LDA run on Au3Cu (I4/mmm), -1.2% biaxial strain in the (100) plane finished: density of states within about 0.2 eV of the Fermi energy = 0.291 states/eV per atom, mean carrier speed at the Fermi energy = 10.91 10⁵ m/s
HSE06 run on MgAgPdZn (F-43m), same cell size and shape as MgRhPdZn finished: density of states within about 0.2 eV of the Fermi energy = 0.257 states/eV per atom, mean carrier speed at the Fermi energy = 13.30 10⁵ m/s
LDA run on HfPdCuSi2 (I-4m2) finished: density of states within about 0.2 eV of the Fermi energy = 0.263 states/eV per atom
HISS run on Hf2Zr2C (P4/mmm) (remark: doubtful) finished: density of states within about 0.2 eV of the Fermi energy = 1.034 states/eV per atom
HSEsol run on Pd3Cu5 (Cmmm) (remark: doubtful) finished: density of states within about 0.2 eV of the Fermi energy = 0.247 states/eV per atom
r2SCAN+D3(BJ) run on AuGaSSe (P63mc) finished: density of states within about 0.2 eV of the Fermi energy = 0.659 states/eV per atom
PBEsol run on Ba2CrO4 (I4/mmm), same cell size and shape as Ba2MoO4 finished: density of states within about 0.2 eV of the Fermi energy = 0.531 states/eV per atom, spin polarization near the Fermi level = 99.91 %, maximum atom-resolved spin moment = 1.692 μ_B
PBEsol run on Y3Pt2Zn (P4/mmm), same cell size and shape as Y3Co2Zn finished: density of states within about 0.2 eV of the Fermi energy = 0.669 states/eV per atom
r2SCAN+D3(BJ)+SOC run on WVRu6 (P-6m2) finished: density of states within about 0.2 eV of the Fermi energy = 1.237 states/eV per atom
r2SCAN run on LaYMn2Co2As4 (C222), same cell size and shape as LaYMn2Co2P4 finished: density of states within about 0.2 eV of the Fermi energy = 0.520 states/eV per atom
r2SCAN run on V2Sn (I4/mmm), -2% biaxial strain in the (100) plane finished: density of states within about 0.2 eV of the Fermi energy = 0.601 states/eV per atom, mean carrier speed at the Fermi energy = 3.470 10⁵ m/s, strain energy = 9.397 meV atom⁻¹, half-trace of the in-plane stress tensor (compression negative) = -4.999 GPa
r2SCAN-L run on La2Ni3Ge (P-6m2) finished: density of states within about 0.2 eV of the Fermi energy = 0.677 states/eV per atom
r2SCAN+rVV10 run on ZrN (P-62m) finished: density of states within about 0.2 eV of the Fermi energy = 0.661 states/eV per atom
r2SCAN+rVV10 run on MnAg2AuS4 (I-42m) finished: density of states within about 0.2 eV of the Fermi energy = 0.479 states/eV per atom, spin polarization near the Fermi level = 51.28 %, maximum atom-resolved spin moment = 3.005 μ_B
optB88-vdW run on ZrAuAl2 (P4/mmm), same cell size and shape as ZrAuGa2 finished: density of states within about 0.2 eV of the Fermi energy = 0.421 states/eV per atom, mean carrier speed at the Fermi energy = 5.842 10⁵ m/s
optB86b-vdW run on NiAs-type IrSn, at p = 6 GPa finished: density of states within about 0.2 eV of the Fermi energy = 0.372 states/eV per atom, mean carrier speed at the Fermi energy = 8.122 10⁵ m/s